crystal & space group & case & method & result \\
\hline
V0.25Fe0.75 & Im-3m & random alloy & DFT (r2SCAN) & mean atomic volume 12.0 Å³/atom \\
BaRuO4 & P2_1/c, no. 14 & neutral Ru vacancy, in the ruthenium-rich limit & DFT (r2SCAN) & unrelaxed formation energy E_f 11.79 eV; change in total magnetic moment 2 μ_B \\
Zn2Sn2AsP3 & C2, no. 5 & As vacancy, defect formation energy minimized over growth conditions & r2SCAN with HSE06 band edges & E_f(q = +1, EF = E_VBM) 0.68 eV; E_f(q = 0, EF = E_VBM) 1.27 eV; E_f(q = -1, EF = E_VBM) 2.16 eV \\
CaZnO2 & Pna2_1, no. 33 & (010)-oriented surface, O termination above CaZn, O, O and CaZnO & DFT (r2SCAN) & energy of occupied surface states above the valence band maximum 0.15 eV; isotropic surface stress f (tensile positive) 0.5 N/m \\